Calculated properties

We ran rev-vdW-DF2//r²SCAN+rVV10 on the reaction Hf(NMe2)4 → HfC8H24N4(H)* (in which the surface's O-H bond parts, with what it took from the surface in brackets; Hf(NMe2)4 = tetrakis(dimethylamido)hafnium) at a full inhibitor layer of 1-hexyne (bound by BuCCH + OH* → C6H9* + H2O; 5.0 per nm²), less one molecule per cell, on a-HfO2 (6.7 OH/nm²) (cell footprint 1.19 nm²) (remark: not checked against measurements; from a constrained structure, not a true saddle; one patch of a glass that a learned potential made; the top may be a constrained point on the way into the layer) and found that its transition-state energy (relative to the separated reactants) is -0.23 eV.